Simulation summary

As dangling bond (backed by one Al, one Ga and one In) with added F near the interface of Al2O3 on As-terminated In0.5Ga0.5As(001), 0.8 Å into the In0.5Ga0.5As from interface 2, the lower As-terminated (001) face of In0.5Ga0.5As against Al2O3 | HSE06 (remark: one site in one model; shallow levels aren't counted; a lower structure may be missing; the passivant doesn't stay bonded at the defect; the defect moves or rebonds away from this site) | stable charge state at the VBM of In₀.₅Ga₀.₅As -1 e | stable charge state at the CBM of In₀.₅Ga₀.₅As -2 e